Q: What does PBEsol give for Pb2GeSi (R3m)?
A: The volume per atom is 30.4 Å³/atom.

Task: estimate the r2SCAN result for SrCs2ClI3 (#71).
Answer: volume per atom 50.9 Å³/atom

Task: estimate the SevenNet-l3i5 (machine-learned potential) result for AlCuOTe (#129).
Answer: volume per atom 15.5 Å³/atom

Task: estimate the PET-OMat-S (machine-learned potential) result for AlW2Ta (#225).
Answer: volume per atom 16.3 Å³/atom